Calculated properties

When CH₃CH₂I* → C₂H₅* + I* on EtCp-precovered Rh(111) (1.9 EtCp/nm²) (A = 1.57 nm²) is calculated with rev-vdW-DF2, the r(C···I) of the scissile bond in the transition structure is 2.87 angstrom, the rigid-slab imaginary frequency at the first-order saddle point, given as a positive number is 281 cm^-1, the q_Bader(ads) at the TS is -0.06 e and the zero-point energy correction to the forward activation energy is -0.09 eV.